First-principles data

1. BiAu4Ba2Sb3 [No. 115], 121Sb nuclear gamma resonance (NGR) spectrum: r2SCAN+rVV10 mean isomer shift δ with respect to InSb -0.36 mm/s
2. SnCaK2Te4 [No. 121]: r2SCAN+rVV10 me* 0.44 m₀